First-principles data

1. β-silicon nitride (P6_3/m), Se replacing N (SeN) (site 2 of 2), substitution level 1/16: PBE lattice constant a 7.821 Å, lattice constant c 2.960 Å, mean distance from the doped site to its 3 nearest neighbours 2.301 Å, change in volume per atom 5.462 %
2. SnGe3 (P6_3mc), Al replacing Sn (AlSn), 12.5% Al substitution: LAK density of states within about 0.4 eV of the Fermi level 0.104 states/eV per atom
3. K3B2Nb3O12 (P-62m), neutral B-site vacancy (VB), 40-atom simulation cell: PBE mean outward shift of the defect site's first shell of neighbours 0.249 Å, largest shift of a host atom 0.434 Å
4. Al2Zr4CS (P-3m1), B replacing C (BC), substitution level 1/4: PET-OMAD-S (machine-learned potential) substitution energy 1.23 eV
5. IrMn3 (10-10) surface (P6_3/mmc), 13.4 Å slab: PBE (remark: doubtful) density of states within about 0.2 eV of the Fermi level 1.027 states/eV per atom
6. Cd2ZnSSe2 (I-4m2), (100) surface, 4.2 Å film: r²SCAN mean distance to the nearest neighbour 2.424 Å, distance between the film's outermost nuclei 2.878 Å, shortest distance between two atoms 2.368 Å
7. Y2Pt2SnGe (P-4m2): LDA (remark: doubtful: it includes the strain energy of another functional's geometry) energy of mixing from YPtSn and YPtGe in the F-43m structure 12.77 meV/atom
8. orthorhombic lead difluoride, In replacing Pb (InPb), 12.5% In substitution: PBE0@PBE theoretical widest gap near the Fermi level 2.750 eV, theoretical gap between filled and empty levels 2.082 eV, net spin moment of the cell 1 μB, largest spin moment on one atom 0.306 μB; vs experiment: undoped PbF2 (phase not stated): band gap = 5.8 eV (300 K)
9. Mn2SrP2 (11-20) surface (P-3m1), 5.7 Å slab: PBEsol work function 3.17 eV
10. BiSbTe3, sheet: LDA+SOC ionization energy 5.35 eV
11. SnGeSTe (R3m): HSE06@PBE theoretical band gap 0.27 eV
12. CsRbGe2Cl6 (Pm): PBEsol (remark: doubtful) hole mass (harmonic mean over directions) 2.127 m_e